Computed values

Formula & Space group & System & expt. & Method & Remark & Result \\
\hline
Hf3Zr3NiBi2 & P31m & neutral Zr vacancy, 27-atom cell & - & optB88-vdW & - & density of states N(E) averaged over approximately E$_{F}$ ± 0.4 eV 0.895 states/eV per atom \\
Ta3CrAl2C2 & P3m1 & neutral Cr-on-Al antisite (12-fold site), 32-atom cell & - & GGA-PBEsol & - & density of states N(E) averaged over approximately E$_{F}$ ± 0.4 eV 0.524 states/eV per atom; spin polarisation of the electronic states near the Fermi level 3.52 %; total spin moment per cell 2.21 Bohr magnetons; maximum spin magnetic moment on a single atom 2.431 Bohr magnetons \\
Ca2NiZn7 & C222 & Au substituting for Zn (site 2 of 5), 1 in 21 & - & r²SCAN+rVV10 & doubtful & density of states N(E) averaged over approximately E$_{F}$ ± 0.4 eV 0.437 states/eV per atom \\
Mn$_{2}$Fe$_{4}$Ga$_{2}$C (manganese iron gallium carbide) & P4/mmm & Pb incorporated on the Ga sublattice, 25% Pb & - & r²SCAN & - & density of states N(E) averaged over approximately E$_{F}$ ± 0.4 eV 0.555 states/eV per atom; spin polarisation of the electronic states near the Fermi level -36.82 %; total spin moment per cell 33.74 Bohr magnetons; maximum spin magnetic moment on a single atom 3.140 Bohr magnetons \\
K2TiRuO6 & Fm-3m & neutral B interstitial, 40-atom cell & - & HSE06 & - & density of states N(E) averaged over approximately E$_{F}$ ± 0.4 eV 0.236 states/eV per atom \\
Sc$_{2}$HfZr$_{3}$Al$_{6}$ intermetallic & Imm2 & - & - & r²SCAN & - & density of states N(E) averaged over approximately E$_{F}$ ± 0.4 eV 0.705 states/eV per atom; E$_{mix}$ (ref. ScZr$_{2}$Al$_{3}$ and ScHf$_{2}$Al$_{3}$, both Imma) 3.388 meV atom⁻¹ \\
Ti$_{3}$NiS$_{6}$ (titanium nickel sulfide) & P$\bar{3}$1c & Hf incorporated on the Ti sublattice (site 2 of 2), 1 in 12 & - & GFN1-xTB (tight binding) & - & density of states N(E) averaged over approximately E$_{F}$ ± 0.4 eV 1.939 states/eV per atom \\
Sr$_{2}$CuO$_{3}$ (strontium copper oxide) & Immm & Na incorporated on the Sr sublattice, 1 in 10 & - & HSE06 & - & density of states N(E) averaged over approximately E$_{F}$ ± 0.4 eV 0.070 states/eV per atom \\
RuI$_{3}$ (ruthenium iodide) & P6$_{3}$/mcm & neutral O at an interstitial site, 24-atom cell & - & rVV10 & doubtful: the cells may differ in a second way, such as a distortion that only some of them made, so their differences needn't come from the stated change & density of states N(E) averaged over approximately E$_{F}$ ± 0.4 eV 0.747 states/eV per atom \\
Sr2CoPtN & P4/mmm & neutral Sr vacancy, 30-atom cell & - & MGGAC & - & density of states N(E) averaged over approximately E$_{F}$ ± 0.4 eV 0.434 states/eV per atom \\
Zr$_{5}$AlPb$_{2}$ intermetallic & C2/c & Sn incorporated on the Al sublattice, 1 in 4 & - & v2-sregTM & - & density of states N(E) averaged over approximately E$_{F}$ ± 0.4 eV 0.924 states/eV per atom \\
CuNi$_{5}$Se$_{8}$ (copper nickel selenide) & F$\bar{4}$3m & Sn incorporated on the Ni sublattice (4-fold site), 5% Sn & - & r²SCAN & - & density of states N(E) averaged over approximately E$_{F}$ ± 0.4 eV 0.621 states/eV per atom \\
Sr$_{2}$Ti$_{2}$AsSbOF$_{2}$ & I4mm & - & - & r²SCAN-L & - & density of states N(E) averaged over approximately E$_{F}$ ± 0.4 eV 0.376 states/eV per atom \\
TaWSSe$_{3}$ & P$\bar{3}$m1 & Sb incorporated on the Se sublattice (site 2 of 3), 1 in 18 & - & HSE06+D3(BJ) & - & density of states N(E) averaged over approximately E$_{F}$ ± 0.4 eV 0.268 states/eV per atom \\
Zr$_{5}$Ge$_{2}$Sb & Fmmm & - & - & HSE12 & - & density of states N(E) averaged over approximately E$_{F}$ ± 0.4 eV 0.612 states/eV per atom \\
SrMgCu$_{2}$Ga$_{2}$ intermetallic & C2/m & Zn incorporated on the Mg sublattice, 1 in 4 & - & HSEsol & - & density of states N(E) averaged over approximately E$_{F}$ ± 0.4 eV 0.323 states/eV per atom \\
TiVMo$_{2}$Pd$_{2}$ intermetallic & Imma & - & - & LDA & - & density of states N(E) averaged over approximately E$_{F}$ ± 0.4 eV 0.729 states/eV per atom \\
B2 PdAl & - & Sn incorporated on the Pd sublattice, 6.25% Sn & - & GGA-PBEsol & - & density of states N(E) averaged over approximately E$_{F}$ ± 0.4 eV 0.290 states/eV per atom \\
Ir$_{2}$Co$_{2}$PbGeO$_{12}$ & P31m & - & - & MS1 & - & density of states N(E) averaged over approximately E$_{F}$ ± 0.4 eV 0.553 states/eV per atom; maximum spin magnetic moment on a single atom 0.231 Bohr magnetons \\
Fe3Al & Fm-3m & - & ordered moment = 2.14 μB (ordered bcc, for Fe, Fe site with eight Fe neighbours) & MS1 & - & density of states N(E) averaged over approximately E$_{F}$ ± 0.4 eV 0.880 states/eV per atom; spin polarisation of the electronic states near the Fermi level -52.41 %; maximum spin magnetic moment on a single atom 2.470 Bohr magnetons \\
Mg$_{2}$Sc$_{2}$Au$_{2}$AgZn & P$\bar{4}$m2 & neutral Mg on the Au site (site 1 of 2), 32-atom cell & - & r²SCAN & - & density of states N(E) averaged over approximately E$_{F}$ ± 0.4 eV 0.489 states/eV per atom \\
C14 Be$_{2}$Re & - & - & - & GGA-PBEsol & - & density of states N(E) averaged over approximately E$_{F}$ ± 0.4 eV 0.312 states/eV per atom \\
RuRhGa$_{2}$ intermetallic & P4/mmm & - & - & r²SCAN+SOC & - & density of states N(E) averaged over approximately E$_{F}$ ± 0.4 eV 0.392 states/eV per atom \\
AuCu5Sn4 & P1 & neutral Cu interstitial, 30-atom cell & - & r²SCAN & - & density of states N(E) averaged over approximately E$_{F}$ ± 0.4 eV 0.303 states/eV per atom \\
HfZr$_{3}$Sb$_{2}$As$_{2}$ & P3m1 & neutral Zr-site vacancy (site 3 of 3), 32-atom cell & - & HSE06 & - & density of states N(E) averaged over approximately E$_{F}$ ± 0.4 eV 0.359 states/eV per atom \\
Y$_{2}$BiTe (yttrium bismuth telluride) & R$\bar{3}$m & - & - & HSE06 & - & density of states N(E) averaged over approximately E$_{F}$ ± 0.4 eV 0.377 states/eV per atom \\
Ta$_{2}$WV$_{3}$C$_{6}$ (tantalum tungsten vanadium carbide) & P$\bar{1}$ & Cr incorporated on the vanadium sublattice (site 2 of 2), 1 in 6 & - & r²SCAN & doubtful & density of states N(E) averaged over approximately E$_{F}$ ± 0.4 eV 0.384 states/eV per atom; spin polarisation of the electronic states near the Fermi level -5.56 %; total spin moment per cell 1.248 Bohr magnetons; maximum spin magnetic moment on a single atom 2.186 Bohr magnetons \\
Ga$_{3}$AlP$_{2}$Sb$_{2}$ & P3m1 & neutral Sb-site vacancy (next to 3 Al and 1 Ga), 32-atom cell & - & GGA-PBEsol & - & density of states N(E) averaged over approximately E$_{F}$ ± 0.4 eV 0.157 states/eV per atom \\
In3Ga3P4Sb2 & P1 & neutral Sb-on-Ga antisite (next to 1 In, 1 P and 2 Sb), 36-atom cell & - & GGA-PBEsol & - & density of states N(E) averaged over approximately E$_{F}$ ± 0.4 eV 0.137 states/eV per atom \\
Ni$_{2}$SnSb (nickel tin antimonide) & P$\bar{6}$m2 & neutral Sb-site vacancy, 32-atom cell & - & HSE06 & - & density of states N(E) averaged over approximately E$_{F}$ ± 0.4 eV 0.404 states/eV per atom \\
Rh$_{2}$Ni$_{2}$AsP & P4mm & Sb incorporated on the As sublattice, 1 in 4 & - & AM05 & - & density of states N(E) averaged over approximately E$_{F}$ ± 0.4 eV 0.250 states/eV per atom \\
Nb$_{2}$W$_{2}$Mo$_{3}$C$_{7}$ (niobium tungsten molybdenum carbide) & P3m1 & P incorporated on the C sublattice (site 1 of 7), 4.76% P & - & r²SCAN & - & density of states N(E) averaged over approximately E$_{F}$ ± 0.4 eV 0.329 states/eV per atom \\